## PrLuO3 (Pnma)
r2SCAN results
high-frequency dielectric constant ε∞ (r2SCAN): 4.32

## CuAlSeS (Cc)
r2SCAN results
high-frequency dielectric constant ε∞ (r2SCAN): 6.49

## TiS2 (P-3m1)
r2SCAN results
high-frequency dielectric constant ε∞ (r2SCAN): 14.88
lab value: electronic permittivity 13.7 (in the basal plane, infrared reflectivity)

## Sb2TeSe2 (Pnma)
r2SCAN results
high-frequency dielectric constant ε∞ (r2SCAN): 19.49